Computed values

[LAK] Pd5CdP (P4/mmm, no. 123), after r2SCAN structural relaxation: resistivity–mean free path product for transport along a, constant-λ approximation = 17.6 ×10⁻¹⁶ Ω m², product of bulk resistivity and electron mean free path for current along c, with constant mean free path = 13.5 ×10⁻¹⁶ Ω m², product of bulk resistivity and electron mean free path ρ_0λ (constant λ, conductivity averaged over directions) = 16.0 ×10⁻¹⁶ Ω m²
[DFT (r2SCAN)] CuAu-I ordered In0.5Ga0.5As, phosphorus interstitial migration, an ordered alloy, path: the lowest for long-range travel within one plane, charge +1 (remark: a rival form or path lies close; not checked against measurements): ΔP_min, lowest principal value of the transition-state elastic dipole tensor less the orientational average of the ground-state one (P > 0 for expansion) = -5.3 eV, intermediate principal value of the saddle-point elastic dipole tensor relative to the orientation-averaged ground state (positive = expansive) = -2.0 eV, highest principal value of the activation elastic dipole tensor (saddle point minus orientation-averaged ground state, positive for expansion) = 2.9 eV
[B2GP-PLYP-D3(BJ)//ωB97X-D3(BJ)] gas-phase dissociative ionization e⁻ + Ru(Me-amd)(CO)2 → Ru(Me-amd)(CO)⁺ + CO + 2 e⁻, Me-amd: N,N'-dimethylacetamidinato (remark: not checked against measurements): thermochemical onset at 0 K = 9.05 eV
[harmonic transition-state theory on r2SCAN+rVV10//rev-vdW-DF2] splitting of NH2NH* into co-products NH2* and NH* on the (111) face of molybdenum (remark: the same calculation in rev-vdW-DF2 missed its lab check on barriers): decadic logarithm of the forward rate coefficient in s⁻¹ at 200 °C = 9.4, decadic logarithm of the forward rate coefficient in s⁻¹ at 300 °C = 10.1, decadic logarithm of the forward rate coefficient in s⁻¹ at 400 °C = 10.7, base-10 logarithm of the per-site reverse rate constant in s⁻¹ at 300 °C and unit coverages = -9.4
[DFT (r2SCAN)] amorphous InGaZnO_x (In/Ga/Zn molar ratio 4/2/3), O atom (bonded to 1 In, 2 Ga and 1 Zn; 2.79 Å from the defect) at an O vacancy holding one H (charge +1; as H on metal; the missing O was bonded to 1 In, 1 Ga and 2 Zn; nearest metals Zn at 1.8 Å, Zn at 2.1 Å, In at 2.5 Å, Ga at 2.9 Å and Zn at 3.4 Å) (remark: such values missed their lab check; a learned potential made the glass): ¹⁷O quadrupole coupling C_Q (eQV_zz/h) = 2.26 MHz, η (EFG) = 0.70
[RPBE//rev-vdW-DF2] Si-terminated TiSi(210) slab with TiI4 adsorbed (bulk axes b < c < a) (remark: the same calculation in rev-vdW-DF2 missed its lab check): adsorbate binding energy (negative = attractive) = -1.05 eV, formation energy E_f with respect to solid titanium and gaseous HI and H2 = -5.42 eV
[transition-state theory on ωB97M-V//r2SCAN+rVV10] amorphous Si3N4 with 4.3 NH2 and 4.3 NH per 100 Å² of surface, reaction aniline → NHPh* + H* (by N-H scission, opening one of the surface's Si-N bonds), 1.16 nm² slab cell, gas phase at 10 Pa (remark: r2SCAN+rVV10 missed its lab check on sticking probabilities; its edge-sharing tetrahedra may be unusually reactive; one patch of a glass that a learned potential made; the adsorbed and transition states count from slightly different forms of the surface; the product can fall back, so it assumes a further step that takes 1 s; the slab has a lower form): log10 of net reaction events per site per second at 150 °C, disregarding competing reactions = -10.3, log10 of net reaction events per site per second at 250 °C, disregarding competing reactions = -8.6, log10 of net reaction events per site per second at 350 °C, disregarding competing reactions = -8.5, log10 of net reaction events per site per second at 450 °C, disregarding competing reactions = -9.2
[DFT-LDA] layered hexagonal (held flat) AlN with In on 16.7% of the cation sites, stress-free, one quasi-random Al40In8N48 cell (remark: not checked against measurements): total energy relative to the wurtzite structure = 283.1 meV per formula unit